Computed values

At the RPBE//r2SCAN+rVV10 level, the etch step *MoOCl2 + *Cl → MoOCl3(g) (the Mo is an adatom, and takes Cl from the terrace) on Mo(110) with 5.4×10¹⁴ cm⁻² Cl adsorbed on the terrace (cell area 1.12 nm²) (remark: not checked against measurements; the open-shell product is less sure) shows a reaction energy with the separated products as the final state of 2.53 eV and a desorption energy of the gaseous product from its lowest adsorbed form found of 2.56 eV.

At the rev-vdW-DF2 level, the reaction Ni(CH3N(CH3)CH2C(CH3)O)(dmap)* → Ni(dmap)* + CH3N(CH3)CH2C(CH3)O* on Ni/Si-terminated NiSi(111) (dmap: 1-dimethylamino-2-propoxide) (remark: this method puts whole depositions too far uphill) shows a reaction energy relative to isolated adsorbed species, without coadsorbate interactions of -1.84 eV.

According to rev-vdW-DF2//r2SCAN+rVV10, the reaction HexSH → C6H13S* + H* (by S-H scission, with the H going to the surface's N; HexSH = hexanethiol) on TiN(100) (clean surface) (supercell area of 1.16 nm²) (remark: not checked against measurements) has an energy change of reaction from isolated reactants to adsorbed products of -1.12 eV.

At the rev-vdW-DF2//r2SCAN+rVV10 level, the reaction Ru(EtCp)(NC4H4) → Ru(EtCp)* + NC4H4* (Ru(EtCp)(NC4H4) = (ethylcyclopentadienyl)(pyrrolyl)ruthenium) at a full inhibitor layer of (dimethylamino)trimethylsilane (bound by SiMe3(NMe2) → SiC5H14N* + ½ H2; 1.9 per nm²) on clean (0001) surface of ruthenium (supercell area of 1.57 nm²) (remark: not checked against measurements; the inhibitors move aside, over an unknown barrier) shows an energy change of reaction from isolated reactants to adsorbed products of -0.37 eV.